Q: What does LDA give for Cd on the In site (site 2 of 4) in indium gallium aluminum antimonide (In4GaAlSb6) in C2, monoclinic (1 in every 12 substituted) (remark: doubtful: it includes the strain energy of another functional's geometry)?
A: The substitution energy is 0.09 eV.